DFT results

atomic O adsorbed on GaN(10-10), with one OH on each top Ga and one H on each top N, coverage 1.01 per nm²; RPBE-D3//r2SCAN+rVV10 (remark: not checked against measurements; a bond of the surface opens); adsorption energy E_ads (negative = exothermic) -2.08 eV; ΔE_ads relative to ½ O2(g) 0.81 eV
α-cristobalite SiO2(101) with single silanols (one OH per surface Si) at 4.9 per nm², reaction O-SiMe3* + MoO2Cl2 → O-MoO2Cl* + SiMe3Cl (inhibitor's displacement; following O-H* + SiMe3(NMe2) → O-SiMe3* + HNMe2; the grafted Si is bonded to one O of the surface), 1.63 nm² surface cell; r2SCAN+rVV10; d(Mo–O) at the TS (bond formed) 2.08 Å; d(Si–Cl) at the TS (bond formed) 2.58 Å; d(Si–O) at the TS (bond cleaved) 2.38 Å; d(Mo–Cl) at the TS (bond cleaved) 2.52 Å; lower-bound estimate of the transition structure's imaginary frequency 159 cm^-1
0°-aligned heterobilayer with a MoS2 bottom layer, a WS2 top layer and the stacking sequence AbA CaC, sites lettered from the bottom, anions in capitals, strained to a common lattice, doped by two symmetric gates, carriers at 300 K, atoms held fixed, steps are vacuum above minus below, each extrapolated to the plane midway between the outermost atoms; rev-vdW-DF2 (remark: the same calculation in r2SCAN+rVV10 missed its lab check); potential jump when doped with 3×10¹³ h⁺/cm² 119.8 mV; potential jump when doped with 1×10¹³ h⁺/cm² 106.0 mV; potential jump when doped with 0.3×10¹³ h⁺/cm² 100.2 mV; potential jump at n = p = 0 97.5 mV; electrostatic potential step Δφ at a 2D electron density of 0.3×10¹³ cm⁻² 119.7 mV; electrostatic potential step Δφ at a 2D electron density of 1×10¹³ cm⁻² 159.0 mV
amorphous In-Ga-Zn oxide (In:Ga:Zn = 2:2:1), O atom (bonded to 1 In, 1 Ga and 2 Zn; to 1 Ga and 2 Zn without the defect; 3.34 Å from the defect) at interstitial H (charge -1; as a hydroxyl; nearest metals Zn at 2.2 Å, In at 2.5 Å, In at 2.6 Å, Ga at 2.7 Å and Zn at 2.7 Å); r²SCAN (remark: not checked against measurements; a learned potential made the glass; metals trap two of the electrons, and in HSE06 such forms are almost never as stable as charge +1; includes a lasting rearrangement of the glass; without the cell's charged background, about 0.2 eV higher per unit of positive charge; with the core hole its sign may differ); initial-state contribution to the O 1s binding energy shift from the average over O atoms in the defect-free film 0.18 eV; initial-state O 1s core-level binding energy shift relative to the same atom in the defect-free structure 0.26 eV
gas-phase reaction CoHF2⁻ → CoHF + F⁻; ωB97M-V//ωB97X-D3(BJ) (remark: not checked against measurements); reaction energy for dissociation at 0 K 3.22 eV
Al(Me-amd)(CH3)2 adsorbed on Ni(111), Me-amd: N,N'-dimethylacetamidinate; r2SCAN+rVV10//rev-vdW-DF2 (remark: the same calculation in rev-vdW-DF2 missed its lab check on binding energies); harmonic Gibbs free energy of adsorption at 10 Pa and 200 °C -0.44 eV; harmonic Gibbs free energy of adsorption at 10 Pa and 300 °C -0.10 eV; harmonic Gibbs free energy of adsorption at 10 Pa and 400 °C 0.24 eV
SiO2/4H-SiC stack with (0001) and (000-1) interfaces (model 2), mean line of the regular Si atoms inside the amorphous SiO2 in a stack; PBEsol ΔSCF on HSE06 geometries (remark: one small model of the interface; includes this model's interface dipole); Si 2p CEBE (zero at E_V of 4H-SiC, scale calibrated to one measured line) 102.30 eV
gas-phase dissociation GeMe3F → GeMe3 + F; r2SCAN-D4//ωB97X-D3(BJ) (remark: not checked against measurements); bond strength (BDE, 0 K) 5.69 eV